HSE06 gives FePd7 (Fm-3m, No. 225) (under biaxial strain of +0.75% in the (110) plane) a net magnetic moment μ of 0.7 μB/atom. PBEsol gives URh2Sn2 (I4/mmm, No. 139) (remark: not the ground state) a net magnetic moment μ of 0.0 μB/atom. HSE06 predicts that Os4IrCoSi2 (P-4m2, No. 115) (lattice fixed to that of Mo4IrCoSi2) has a net magnetic moment μ of 0.6 μB/atom. r2SCAN+D3(BJ) predicts that TiReS4 (P-3m1, No. 164) has a net magnetic moment μ of 0.1 μB/atom. PBEsol predicts that HfFe4Al (F-43m, No. 216) (collinear uudd ordering) has a net magnetic moment μ of 0.0 μB/atom. LDA+U+SOC gives Gd2BiO2 (I4/mmm) a net magnetic moment μ of 2.8 μB/atom. r2SCAN predicts that NaGdRuH6 (F-43m, No. 216) has a net magnetic moment μ of 0.8 μB/atom. r2SCAN gives CoNi2In (P4/mmm, No. 123) a net magnetic moment μ of 0.7 μB/atom.